Simulation summary

Q: What does r²SCAN+rVV10 give for Si<sub>0.66</sub>La<sub>0.34</sub>O<sub>1.83</sub> glass (remark: a learned potential made the glass; this method failed its lab check; its conductivities tend to be low)?
A: The Allen–Feldman thermal conductivity κ<sub>AF</sub> at T = 600 K is 0.761 W/m-K.

Q: What does r²SCAN+rVV10 give for C<sub>0.59</sub>Si<sub>0.23</sub>N<sub>0.18</sub> glass (2.581 g/cc) (remark: a learned potential made the glass; this method failed its lab check; its conductivities tend to be low)?
A: The Allen–Feldman thermal conductivity κ<sub>AF</sub> at T = 600 K is 1.77 W/m-K.